1. AlFeH3 (Cmcm, No. 63): HSE06 calculated direct gap E_g^dir 1.20 eV, calculated band-gap energy (incl. SOC) 1.18 eV
2. C22H42 (P-1, No. 2): r²SCAN+rVV10 pressure coefficient of the band gap dE_g/dP -7.9 meV/GPa, calculated band gap volume deformation potential 0.08 eV, calculated derivative of the smallest direct gap with respect to ln V -0.03 eV, bulk modulus under hydrostatic loading 10.2 GPa
3. GeSiSrZn2 (I4mm, No. 107): r2SCAN reflectance at 450 nm 56 %, reflectance at 550 nm 50 %, reflectance at 633 nm 51 %, reflectance at 650 nm 51 %
4. Al2PdRh (P4/mmm, No. 123): r2SCAN interband contribution to ε_2 at 3 eV 6.4, interband contribution to ε_2 at 5 eV 5.1
5. BCrW (Pnma, No. 62): r2SCAN elastic constant C44 245 GPa, elastic constant C55 165 GPa, elastic constant C66 241 GPa
6. Ba3(BO3)2 (C2/m): r2SCAN first-neighbor distance r(B–O) 1.38 Å, first-neighbor distance r(Ba–O) 2.63 Å
7. Ga2Tb (P6/mmm, No. 191): r2SCAN mean Bader atomic volume of terbium 18.6 Å^3, mean Bader atomic volume of gallium 21.9 Å^3
8. CuSe4V2 (Fd-3m, No. 227): r2SCAN bare Drude plasma energy 1.46 eV, lowest bulk plasmon energy 19.41 eV, solar absorptance of an opaque sample 63 %, VLT (10 nm film) 52 %, interband ε_2 averaged over 800–2500 nm 17